DFT results

crystal; case; method; remark; mean ICOHP of the intact Si–Si back bonds before modification, for surface Si bonded to 1 H of the added atoms [eV]; ICOHP_avg,after of retained Si–Si back bonds for surface Si coordinated by 1 added H [eV]
monolayer H-terminated Si(111) (one H per top Si atom) after adsorbing 2.6 HCl molecules per nm²; 1.15 nm² surface cell; r²SCAN+rVV10; "a rebuilt layer, which a real surface needn't reach; from a provisional projection"; -5.54; -5.62